DFT results

1. CoSiO3 (space group P21): r2SCAN+U magnetization M 0.00 Bohr magnetons per atom
2. Pb3PdO4 (space group #107): HSE06+D3 calculated minimum vertical gap between the valence and conduction bands 2.48 eV, mass density 9.00 g/cm³
3. Sr2Mn5Sb4F2 (space group #115): r2SCAN, by a search for non-collinear orders net magnetic moment (non-collinear calculation) 2.47 μB per formula unit
4. W2Si (space group #140): r2SCAN magnetization M 0.00 Bohr magnetons per atom
5. Cr2O(PO4) (space group #15): r2SCAN+U magnetization M 0.00 Bohr magnetons per atom
6. TiP2 (space group #189): r2SCAN atomic volume 15.1 A^3/atom
7. SrLuCuSe3 (space group #63): r2SCAN electronic dielectric permittivity ε_el (r2SCAN meta-GGA) 6.75
8. Sr7Mn2O11 (space group #139): r2SCAN atomic volume 14.2 A^3/atom